Task: estimate the r2SCAN+rVV10 result for neutral lithium at an interstitial site in monoclinic sodium yttrium oxide [C2/c, no. 15] (32-atom cell, from the pure elements).
Answer: formation energy E_f 2.72 eV

Task: estimate the r²SCAN result for cubic Ca₂Ru₂O₇ [Fd3̄m, no. 227] (remark: doubtful: the cells may be in different spin or electronic states, so their differences needn't come from the stated change).
Answer: density of states within about 0.4 eV of the Fermi energy 0.645 states/eV per atom

Q: What does r²SCAN give for BiSF [P63mc]?
A: The cell volume per atom is 21.8 Å3/atom.

Task: estimate the r²SCAN result for a neutral gallium-on-manganese antisite defect in cubic Mn₆FeGaN₂ [Fm3̄m, no. 225] (40-atom cell, from the pure elements).
Answer: formation energy E_f 1.45 eV

Q: What does HSE06 give for tetragonal TiNi₂Al₅ [I4/mmm, no. 139]?
A: The density of states within about 0.2 eV of the Fermi energy is 0.220 states/eV per atom.

Task: estimate the r²SCAN result for a neutral molybdenum-on-tungsten antisite defect in tetragonal WMoRh₂ [I4/mmm, no. 139] (32-atom cell, from the pure elements).
Answer: formation energy E_f -0.04 eV

Task: estimate the r²SCAN result for the (101) surface of BaCaPb [P4/nmm] (4.4 Å film).
Answer: specific surface energy 0.51 J m⁻²

Q: What does LDA give for substitutional chlorine on the tellurium site in hexagonal Sc₂TeSe [P6₃/mmc, no. 194] (1 in 8)?
A: The density of states within about 0.4 eV of the Fermi energy is 0.532 states/eV per atom.

Q: What does r²SCAN give for famatinite-type InGa₃P₄?
A: The calculated widest gap in the density of states around E_F is 1.780 eV and the calculated highest occupied to lowest unoccupied eigenvalue gap is 1.780 eV.

Q: What does r2SCAN0 give for W substituting for Al in chalcopyrite CuAlS2 [I-42d] (1 in 8)?
A: The calculated highest occupied to lowest unoccupied eigenvalue gap is 2.143 eV, the net magnetic moment of the simulation cell (spin only) is 1 Bohr magnetons and the maximum local spin moment is 0.615 Bohr magnetons.

Q: What does r²SCAN give for the (010) surface of Cu2ZnSiS3Te [Cm] (11.3 Å film)?
A: The E_vac − E_VBM is 5.67 eV.

Task: estimate the r2SCAN+D3(BJ)-ATM result for substitutional tantalum on the hafnium site in orthorhombic CuBiHfS₄ [Imma, no. 74] (1 in 4).
Answer: substitution energy E_sub 2.30 eV

Task: estimate the HSE06 result for the (111) facet of L12 Pu₃Ga (5.1 Å film) (remark: not the ground state).
Answer: calculated E_gap 0.00 eV

Q: What does r²SCAN give for Ge substituting for Ir in B2 IrAl [Pm-3m] (1 in 16)?
A: The substitution energy E_sub is 3.70 eV.

Q: What does r²SCAN give for the (001) facet of orthorhombic Ti₃VC₃ [Cmcm, no. 63] (8.6 Å film)?
A: The workfunction is 4.01 eV.

Task: estimate the r²SCAN result for a neutral mercury-on-tellurium antisite defect (next to 4 Hg) in orthorhombic BeHg₃Se₂Te₂ [Pmm2, no. 25] (32-atom cell).
Answer: average nearest-neighbor outward relaxation at the defect site -0.014 Å and maximum host-atom displacement Δr_max 0.768 Å

Q: What does r²SCAN give for tetragonal Hf₂SnGeO₈ [I4̄m2, no. 119]?
A: The cell volume per atom is 12.2 Å3/atom.

Task: estimate the EV93 result for a sheet of monoclinic copper germanate [C2/m, no. 12] (2 layers) (remark: not the ground state).
Answer: maximum local spin moment 0.633 Bohr magnetons

Task: estimate the r2SCAN+D3(BJ) result for orthorhombic Ta₂NbWS₈ [Pmm2, no. 25].
Answer: density of states within about 0.4 eV of the Fermi energy 0.505 states/eV per atom

Task: estimate the LDA result for substitutional platinum on the cobalt site (next to 6 Sc and 3 Zn) in trigonal ScCoZn [P31m, no. 157] (1 in 9).
Answer: density of states within about 0.4 eV of the Fermi energy 0.759 states/eV per atom

Task: estimate the r²SCAN result for the (010) facet of orthorhombic MnFe₃Co₂ [Cmmm, no. 65] (11.9 Å film).
Answer: net spin moment 2.53 μB/atom

Task: estimate the Stillinger-Weber (force field) result for the (010) facet of monoclinic Cd₂HgSe₂Te [Cm, no. 8] (11.0 Å film).
Answer: specific surface energy 0.62 J m⁻²

Q: What does HSE06 give for substitutional titanium on the chromium site in orthorhombic chromium antimony triselenide [Pnma, no. 62] (1 in 8)?
A: The calculated highest occupied to lowest unoccupied eigenvalue gap is 1.120 eV, the net magnetic moment of the simulation cell (spin only) is 22 Bohr magnetons and the maximum local spin moment is 3.201 Bohr magnetons.

In experiments on PtSi (Pnma), the density is 12.394 g/cm³ (MnP type, X-ray density) and a = 5.93 Å (oP8, on the paper's own axes).
Task: estimate the r²SCAN result for orthorhombic platinum silicide [Pnma, no. 62].
Answer: density ρ 12.29 g/cm3, average nearest-neighbor distance ⟨d_NN⟩ 2.416 Å, length of lattice vector a 5.607 Å, lattice parameter b 3.611 Å, length of lattice vector c 5.957 Å and mean interatomic distance between platinum and its 10 nearest neighbouring atoms 2.679 Å

Task: estimate the r²SCAN result for a neutral O vacancy (site 2 of 8) in Cd4Sn5GeO16 [P-1] (52-atom cell, from the pure elements) (remark: doubtful: the cell isn't fully relaxed).
Answer: formation energy E_f 3.67 eV

Task: estimate the r²SCAN result for the (101) facet of tetragonal Ti₂Co₂Pd [P4/mbm, no. 127] (7.9 Å film).
Answer: workfunction 3.92 eV

Task: estimate the r²SCAN result for a neutral vacancy on the gallium sublattice (11-fold site) in rhombohedral Rh₃Ga₄ [R3̄m, no. 166] (28-atom cell, Rh-rich).
Answer: formation energy E_f 1.05 eV

Q: What does LDA give for triclinic Ti₂Nb₂C₃ [P1̄, no. 2]?
A: The density of states within about 0.4 eV of the Fermi energy is 0.403 states/eV per atom.

Task: estimate the SG4 result for substitutional palladium on the lead site in galena (lead sulfide) (1 in 16).
Answer: substitution energy E_sub 2.16 eV

Task: estimate the LDA result for a neutral vacancy on the fluorine sublattice in monoclinic HCuOF [P2₁/c, no. 14] (32-atom cell, from the pure elements) (remark: doubtful: it includes the strain energy of another functional's geometry).
Answer: formation energy E_f 3.38 eV

Q: What does r²SCAN give for a (010) film of Rb₂AgNbS₄ (about 14 Å thick, with Te for the outermost S)?
A: The E_vac − E_CBM is 3.65 eV.

Q: What does r²SCAN give for substitutional zirconium on the lanthanum site in orthorhombic La₂Cu₂O₅ [Pbam, no. 55] (1 in 8)?
A: The density of states within about 0.4 eV of the Fermi energy is 0.257 states/eV per atom.